Computed values

compound, space group, case, method, remark, electron affinity [eV]
(100) ZrDy2S5 surface, "Pnma, orthorhombic", "outermost layer a half layer of Zr2S2, subsurface 2 S, from the bulk band edges", r²SCAN, 4f levels left out, 4.0
(1-10) Ag3SbF12 surface, "P-1, triclinic", "outermost layer F, subsurface F and F, from the bulk band edges", r²SCAN, -, 8.0
LuWO4, P2/c, "(010) surface, ending in 2 O over Lu, from the bulk band edges", r2SCAN+U, -, 4.1
(101) chalcopyrite magnesium silicon arsenide surface, -, "outermost layer a half layer of As, subsurface Mg, from the bulk band edges", r²SCAN, -, 3.3